First-principles data

Task: estimate the optB88-vdW//rev-vdW-DF2 result for the reaction MoO2(CH3C(O)CHC(CH2)O)(acac)* → MoO2(acac)* + CH3C(O)CHC(CH2)O* on Mo(321) (acac: acetylacetonate) (remark: the same calculation in rev-vdW-DF2 missed its lab check; the barrier may be far too high, as the path may not begin at the reactant's lowest pose; an earlier saddle may be higher).
Answer: barrier height from the adsorbed reactant to the transition state 0.54 eV

Q: What does optB88-vdW//rev-vdW-DF2 give for CCHCHCHCH(C)O(ads) → CHCHCHC(ads) + CCHO(ads) on Ru(10-11) (remark: the same calculation in rev-vdW-DF2 missed its lab check)?
A: The barrier height from the adsorbed reactant to the transition state is 0.43 eV.

Q: What does r2SCAN+rVV10//rev-vdW-DF2 give for H atom transfer from adsorbed SiH4 to the Si-terminated Mo3Si(110) surface, leaving SiH3* (remark: the same calculation in rev-vdW-DF2 missed its lab check)?
A: The barrier height from the adsorbed reactant to the transition state is 0.23 eV and the transition-state energy referenced to the vapor-phase reactant is -1.29 eV.

Q: What does optB88-vdW//rev-vdW-DF2 give for the reaction Cu(P(CH3)3)(acac)* → Cu(acac)* + P(CH3)3* on Cu(111) (acac: acetylacetonate) (remark: the same calculation in rev-vdW-DF2 missed its lab check)?
A: The barrier height from the adsorbed reactant to the transition state is 0.39 eV and the transition-state energy referenced to the vapor-phase reactant is -1.62 eV.

Q: What does optB88-vdW//rev-vdW-DF2 give for the TiSi2(131) surface step SiH2Br(ad) → SiHBr(ad) + H(ad) (Strukturbericht C54, Si/Ti-terminated, cell edges a < b < c) (remark: the same calculation in rev-vdW-DF2 missed its lab check; the barrier may be too low, as DFT didn't follow the whole path)?
A: The barrier height from the adsorbed reactant to the transition state is 0.49 eV.

Q: What does r2SCAN+rVV10//rev-vdW-DF2 give for the decomposition of adsorbed MoOI to adsorbed MoO and adsorbed I on the silicon-terminated (10-11) face of hexagonal MoSi2 (remark: the same calculation in rev-vdW-DF2 missed its lab check)?
A: The barrier height from the adsorbed reactant to the transition state is 0.83 eV.

Q: What does optB88-vdW//rev-vdW-DF2 give for decomposition of adsorbed CCHCHCCHC(C)O to adsorbed CCHCHCCHCO and adsorbed atomic carbon on the Rh(211) surface (remark: the same calculation in rev-vdW-DF2 missed its lab check)?
A: The barrier height from the adsorbed reactant to the transition state is 0.75 eV.

Q: What does optB88-vdW//rev-vdW-DF2 give for the reaction CH2CHC* → CH2* + CHC* on Si-terminated PtSi(011) (axes b < a < c) (remark: the same calculation in rev-vdW-DF2 missed its lab check)?
A: The barrier height from the adsorbed reactant to the transition state is 1.42 eV.

Task: estimate the r2SCAN+rVV10//rev-vdW-DF2 result for the surface reaction Mo(NH)I(ads) → MoNI(ads) + H(ads) on the Mo/N-terminated (001) plane of β-Mo2N (remark: the same calculation in rev-vdW-DF2 missed its lab check; the program warned about an electronic state).
Answer: barrier height from the adsorbed reactant to the transition state 1.09 eV

Task: estimate the r2SCAN+rVV10//rev-vdW-DF2 result for the loss of one I atom from adsorbed AlClI3 to the Al/Rh-terminated RhAl(110) surface, leaving AlClI2* and I* (remark: the same calculation in rev-vdW-DF2 missed its lab check; the saddle is mainly another motion than the bond's breaking; further bonds break past the saddle).
Answer: barrier height from the adsorbed reactant to the transition state 0.11 eV

Task: estimate the RPBE//rev-vdW-DF2 result for the dissociation of adsorbed cyclo[CH(SiCl)CHCHCHCH] into adsorbed Cp and SiCl on Si-terminated IrSi(011) (lattice parameters b < a < c).
Answer: barrier height from the adsorbed reactant to the transition state 0.59 eV

Task: estimate the optB88-vdW//rev-vdW-DF2 result for the dissociation step *Co(CH2CHCH2)(CO)3 → *Co(CO)3 + *CH2CHCH2 on the (110) facet of CoAl terminated by both Al and Co (remark: the same calculation in rev-vdW-DF2 missed its lab check; the program warned about an electronic state).
Answer: barrier height from the adsorbed reactant to the transition state 0.48 eV and transition-state energy referenced to the vapor-phase reactant -0.06 eV